ωB97M-V/SMD//B3LYP-D4 with 12 explicit outer waters run on conversion of [ReO3(OH)(H2O)] to [ReO3(C3H3O4)(H2O)2] by uptake of one C3H4O4 molecule in water, ligand, in any protonation state: malonate (remark: not checked against measurements, and ωB97M-V/SMD's mean absolute error on binding constants is 2.5 log units; a species may have a lower form) finished: logarithm of the equilibrium constant (log_10 K) at 25 °C = -2.4, ΔrG° at 25 °C = 13.6 kJ mol⁻¹
PBE0-D3(BJ)/SMD//B3LYP-D4 with 12 explicit outer waters run on equilibrium in water between reactants [Ta(C2O4)(OH)4]⁻ + C2H2O4 and products [Ta(C2O4)2(OH)2(H2O)]⁻ + H2O, ligand, in any protonation state: oxalate (remark: not checked against measurements, and ωB97M-V/SMD's mean absolute error on binding constants is 2.5 log units) finished: logarithm of the equilibrium constant (log_10 K) at 25 °C = 4.0
r2SCAN-D4/SMD//B3LYP-D4 with 12 explicit outer waters run on substitution step from [As(H2PO4)(OH)2] + H3PO4 to [As(H2PO4)2(OH)] + H2O in water, ligand, in any protonation state: phosphate (remark: not checked against measurements, and ωB97M-V/SMD's mean absolute error on binding constants is 2.5 log units) finished: logarithm of the equilibrium constant (log_10 K) at 25 °C = -2.3
PBE0-D3(BJ)/SMD//B3LYP-D4 with no outer waters run on conversion of [Ge(OH)4] to [Ge(C6H4NO2)(OH)3(H2O)] by uptake of one C6H5NO2 molecule in water, ligand, in any protonation state: picolinate (remark: not checked against measurements, and ωB97M-V/SMD's mean absolute error on binding constants is 9.3 log units) finished: logarithm of the equilibrium constant (log_10 K) at 25 °C = -2.7
ωB97M-V/SMD//B3LYP-D4 with no outer waters run on conversion of [ReO3(OH)(H2O)] to [ReO3(C2HO4)(H2O)2] by uptake of one C2H2O4 molecule in water, ligand, in any protonation state: oxalate (remark: not checked against measurements, and ωB97M-V/SMD's mean absolute error on binding constants is 9.3 log units) finished: logarithm of the equilibrium constant (log_10 K) at 25 °C = -3.8, ΔrG° at 25 °C = 21.7 kJ mol⁻¹
r2SCAN-D4/SMD//B3LYP-D4 with 12 explicit outer waters run on equilibrium in water between reactants [Ge(OH)5]⁻ + C9H7NO and products [Ge(C9H6NO)(OH)4]⁻ + H2O, ligand, in any protonation state: 8-hydroxyquinolinate (remark: not checked against measurements, and ωB97M-V/SMD's mean absolute error on binding constants is 2.5 log units) finished: logarithm of the equilibrium constant (log_10 K) at 25 °C = 7.5
PBE0-D3(BJ)/SMD//B3LYP-D4 with no outer waters run on the aqueous equilibrium [Te(C3H2O4)(OH)5]⁻ + C3H4O4 ⇌ [TeO(C3H3O4)2(OH)3]⁻ + H2O, ligand, in any protonation state: malonate (remark: not checked against measurements, and ωB97M-V/SMD's mean absolute error on binding constants is 9.3 log units) finished: logarithm of the equilibrium constant (log_10 K) at 25 °C = -5.1
ωB97M-V/SMD//B3LYP-D4 with 12 explicit outer waters run on substitution step from [Hf(C5H7O2)(OH)3(H2O)] + C5H8O2 to [Hf(C5H7O2)2(OH)2(H2O)] + H2O in water, ligand, in any protonation state: acetylacetonate (remark: not checked against measurements, and ωB97M-V/SMD's mean absolute error on binding constants is 2.5 log units) finished: logarithm of the equilibrium constant (log_10 K) at 25 °C = 6.0, ΔrG° at 25 °C = -34.2 kJ mol⁻¹
r2SCAN-D4/SMD//B3LYP-D4 with no outer waters run on reaction [Zr(OH)4(H2O)2] + C6H9N3O2 ⇌ [Zr(C6H8N3O2)(OH)3] + 3 H2O in aqueous solution, ligand, in any protonation state: L-histidinate (remark: not checked against measurements, and ωB97M-V/SMD's mean absolute error on binding constants is 9.3 log units) finished: logarithm of the equilibrium constant (log_10 K) at 25 °C = 8.9
r2SCAN-D4/SMD//B3LYP-D4 with 12 explicit outer waters run on substitution step from [Sn(H2PO4)(OH)3(H2O)2] + H3PO4 to [Sn(H2PO4)2(OH)2(H2O)2] + H2O in water, ligand, in any protonation state: phosphate (remark: not checked against measurements, and ωB97M-V/SMD's mean absolute error on binding constants is 2.5 log units) finished: logarithm of the equilibrium constant (log_10 K) at 25 °C = 0.5
ωB97M-V/SMD//B3LYP-D4 with no outer waters run on conversion of [TeO(OH)2(H2O)] to [Te(C2H3O2)(OH)3(H2O)] by uptake of one C2H4O2 molecule in water, ligand, in any protonation state: acetate (remark: not checked against measurements, and ωB97M-V/SMD's mean absolute error on binding constants is 9.3 log units) finished: logarithm of the equilibrium constant (log_10 K) at 25 °C = 0.8, ΔrG° at 25 °C = -4.8 kJ mol⁻¹
r2SCAN-D4/SMD//B3LYP-D4 with 12 explicit outer waters run on the aqueous equilibrium [WO(OH)3(H2O)2] + H4SiO4 ⇌ [WO(H3SiO4)(OH)2(H2O)2] + H2O, ligand, in any protonation state: silicate (remark: not checked against measurements, and ωB97M-V/SMD's mean absolute error on binding constants is 2.5 log units) finished: logarithm of the equilibrium constant (log_10 K) at 25 °C = 0.3
r2SCAN-D4/SMD//B3LYP-D4 with 12 explicit outer waters run on substitution step from [Hf(OH)4(H2O)2] + C6H6O to [Hf(C6H5O)(OH)3(H2O)2] + H2O in water, ligand, in any protonation state: phenolate (remark: not checked against measurements, and ωB97M-V/SMD's mean absolute error on binding constants is 2.5 log units) finished: logarithm of the equilibrium constant (log_10 K) at 25 °C = 1.7
ωB97M-V/SMD//B3LYP-D4 with 12 explicit outer waters run on reaction [WO3(C2H4NO2)(OH)]²⁻ + C2H5NO2 ⇌ [WO3(C2H4NO2)2]²⁻ + H2O in aqueous solution, ligand, in any protonation state: glycinate (remark: not checked against measurements, and ωB97M-V/SMD's mean absolute error on binding constants is 2.5 log units) finished: logarithm of the equilibrium constant (log_10 K) at 25 °C = -0.1, ΔrG° at 25 °C = 0.5 kJ mol⁻¹
LC-ωPBE-D3(BJ)/SMD//B3LYP-D4 with no outer waters run on the aqueous equilibrium [As(C2H3O2)(OH)2] + C2H4O2 ⇌ [As(C2H3O2)2(OH)] + H2O, ligand, in any protonation state: acetate (remark: not checked against measurements, and ωB97M-V/SMD's mean absolute error on binding constants is 9.3 log units) finished: logarithm of the equilibrium constant (log_10 K) at 25 °C = -4.0
DLPNO-CCSD(T)/CBS//B3LYP-D4 plus ωB97M-V/SMD solvation with no outer waters run on reaction [TiO(H2O)5]²⁺ + C6H6O3 ⇌ [Ti(C6H5O3)(OH)(H2O)3]²⁺ + 2 H2O in aqueous solution, ligand, in any protonation state: maltolate (remark: not checked against measurements, and ωB97M-V/SMD's mean absolute error on binding constants is 9.3 log units) finished: logarithm of the equilibrium constant (log_10 K) at 25 °C = -4.2
PBE0-D3(BJ)/SMD//B3LYP-D4 with no outer waters run on substitution step from [Ge(OH)4] + C9H7NO to [Ge(C9H6NO)(OH)3] + H2O in water, ligand, in any protonation state: 8-hydroxyquinolinate (remark: not checked against measurements, and ωB97M-V/SMD's mean absolute error on binding constants is 9.3 log units) finished: logarithm of the equilibrium constant (log_10 K) at 25 °C = 1.3
r2SCAN-D4/SMD//B3LYP-D4 with 12 explicit outer waters run on the aqueous equilibrium [Zr(OH)4(H2O)2] + C5H2F6O2 ⇌ [Zr(C5HF6O2)(OH)3(H2O)] + 2 H2O, ligand, in any protonation state: hexafluoroacetylacetonate (remark: not checked against measurements, and ωB97M-V/SMD's mean absolute error on binding constants is 2.5 log units) finished: logarithm of the equilibrium constant (log_10 K) at 25 °C = 10.1
ωB97M-V/SMD//B3LYP-D4 with 12 explicit outer waters run on the aqueous equilibrium [Zr(OH)2(H2O)6]²⁺ + C6H6O ⇌ [Zr(C6H5O)(OH)(H2O)6]²⁺ + H2O, ligand, in any protonation state: phenolate (remark: not checked against measurements, and ωB97M-V/SMD's mean absolute error on binding constants is 2.5 log units) finished: logarithm of the equilibrium constant (log_10 K) at 25 °C = 1.0, ΔrG° at 25 °C = -5.6 kJ mol⁻¹
PBE0-D3(BJ)/SMD//B3LYP-D4 with 12 explicit outer waters run on the aqueous equilibrium [Ge(OH)6]²⁻ + C2H5NO2 ⇌ [Ge(C2H3NO2)(OH)4]²⁻ + 2 H2O, ligand, in any protonation state: acetohydroxamate (remark: not checked against measurements, and ωB97M-V/SMD's mean absolute error on binding constants is 2.5 log units) finished: logarithm of the equilibrium constant (log_10 K) at 25 °C = 7.4
r2SCAN-D4/SMD//B3LYP-D4 with 12 explicit outer waters run on substitution step from [Hf(OH)4(H2O)2] + C5H9NO2 to [Hf(C5H9NO2)(OH)4(H2O)] + H2O in water, ligand, in any protonation state: L-prolinate (remark: not checked against measurements, and ωB97M-V/SMD's mean absolute error on binding constants is 2.5 log units) finished: logarithm of the equilibrium constant (log_10 K) at 25 °C = 1.4
r2SCAN-D4/SMD//B3LYP-D4 with 12 explicit outer waters run on reaction [Hf(OH)4(H2O)2] + C3H7NO3 ⇌ [Hf(C3H6NO3)(OH)3(H2O)] + 2 H2O in aqueous solution, ligand, in any protonation state: L-serinate (remark: not checked against measurements, and ωB97M-V/SMD's mean absolute error on binding constants is 2.5 log units) finished: logarithm of the equilibrium constant (log_10 K) at 25 °C = 4.5